At the the study of a defect (r²SCAN+rVV10, against HSE06's band edges) level, interstitial H in TaVO5 (Pnma) shows a formation energy of interstitial H⁺ with the Fermi level at the valence band maximum (H$_{2}$ gas reference) of -2.30 eV.